{"compound": "hexagonal Hf5Sn4", "space_group": "P63/mcm, No. 193", "method": "r²SCAN+rVV10", "shear modulus [GPa]": 73, "Young's modulus [GPa]": 182}
{"compound": "NbCoGe", "space_group": "Pnma", "method": "DFT-r2SCAN", "shear modulus [GPa]": 107, "Young's modulus [GPa]": 271}
{"compound": "Mg3N2", "space_group": "Ia-3", "method": "DFT-r2SCAN", "shear modulus [GPa]": 86, "Young's modulus [GPa]": 207}
{"compound": "orthorhombic Y5Ni2Te2", "space_group": "Cmcm, No. 63", "method": "DFT-r2SCAN", "shear modulus [GPa]": 31, "Young's modulus [GPa]": 80}
{"compound": "Sc4BiS2", "space_group": "Pnma", "method": "DFT (LDA)", "shear modulus [GPa]": 47, "Young's modulus [GPa]": 121}
{"compound": "tetragonal Sc5SiS4", "space_group": "I4/m, No. 87", "method": "DFT-r2SCAN", "shear modulus [GPa]": 63, "Young's modulus [GPa]": 156}
{"compound": "tetragonal Na4RuO4", "space_group": "I4/m, No. 87", "method": "DFT-r2SCAN", "shear modulus [GPa]": 31, "Young's modulus [GPa]": 78}
{"compound": "Co7RhPd24", "space_group": "Pm-3m", "method": "DFT-r2SCAN", "shear modulus [GPa]": 68, "Young's modulus [GPa]": 182}
{"compound": "tetragonal VCrIr2", "space_group": "P4/mmm, No. 123", "method": "DFT-r2SCAN", "shear modulus [GPa]": 145, "Young's modulus [GPa]": 368}
{"compound": "CaZrTi2O7", "space_group": "P-1", "method": "DFT-r2SCAN", "shear modulus [GPa]": 92, "Young's modulus [GPa]": 235}
{"compound": "Ag2HgGeTe3Se", "space_group": "Cm", "method": "r²SCAN+rVV10", "shear modulus [GPa]": 12, "Young's modulus [GPa]": 32}
{"compound": "rhombohedral Pd23SnSb12Te12", "space_group": "R3, No. 146", "method": "DFT-r2SCAN", "shear modulus [GPa]": 25, "Young's modulus [GPa]": 71}
{"compound": "triclinic Li4TeO5", "space_group": "P-1, No. 2", "method": "DFT-r2SCAN", "shear modulus [GPa]": 59, "Young's modulus [GPa]": 144}
{"compound": "rhombohedral SrHf3N4", "space_group": "R-3m, No. 166", "method": "DFT-r2SCAN", "shear modulus [GPa]": 150, "Young's modulus [GPa]": 365}
{"compound": "hexagonal FeGe", "space_group": "P6/mmm", "method": "DFT-r2SCAN", "shear modulus [GPa]": 66, "Young's modulus [GPa]": 165}
{"compound": "tetragonal W3B2", "space_group": "P4/mbm, No. 127", "method": "DFT (LDA)", "shear modulus [GPa]": 195, "Young's modulus [GPa]": 497}
{"compound": "triclinic Ag18Bi5PdSe18", "space_group": "P1, No. 1", "method": "r²SCAN+rVV10", "shear modulus [GPa]": 11, "Young's modulus [GPa]": 30}
{"compound": "trigonal BaCrReO6", "space_group": "P312, No. 149", "method": "r²SCAN+U", "shear modulus [GPa]": 38, "Young's modulus [GPa]": 101}
{"compound": "monoclinic TaON", "space_group": "C2/m, No. 12", "method": "DFT-r2SCAN", "shear modulus [GPa]": 80, "Young's modulus [GPa]": 217}
{"compound": "orthorhombic Mg(OH)F", "space_group": "Pnma, No. 62", "method": "r²SCAN+rVV10", "shear modulus [GPa]": 51, "Young's modulus [GPa]": 127}
{"compound": "trigonal SrSn2", "space_group": "P-3m1, No. 164", "method": "r²SCAN+rVV10", "shear modulus [GPa]": 22, "Young's modulus [GPa]": 56}
{"compound": "rhombohedral MgSn3Br8", "space_group": "R-3m, No. 166", "method": "r²SCAN+rVV10", "shear modulus [GPa]": 8, "Young's modulus [GPa]": 20}
{"compound": "orthorhombic Hf24MnSi15", "space_group": "Imm2, No. 44", "method": "DFT-r2SCAN", "shear modulus [GPa]": 103, "Young's modulus [GPa]": 250}
{"compound": "tetragonal SrZn3Ga", "space_group": "I4mm, No. 107", "method": "DFT-r2SCAN", "shear modulus [GPa]": 31, "Young's modulus [GPa]": 79}